First-principles data

[r²SCAN+rVV10] SiMe4 adsorbed on aminated monoclinic HfO2(001), with 3.8 bridging NH2 and 3.8 bridging OH per nm², coverage 0.95 × 10¹⁴ cm⁻², molecular state (remark: not checked against measurements; the surface is metastable, as it has a lower form): adsorption energy E_ads (negative = exothermic) = -0.50 eV
[RPBE//r²SCAN+rVV10] α-cristobalite SiO2(101) terminated by 4.9 non-geminal single silanol groups per nm², reaction O-H* + HfBr4 → O-HfBr3* + HBr (first ligand exchange), 1.63 nm² slab cell (remark: r2SCAN+rVV10 missed its lab check on barriers; a lower path may exist): ΔE‡_rev, largest rise from a minimum to a saddle = 0.68 eV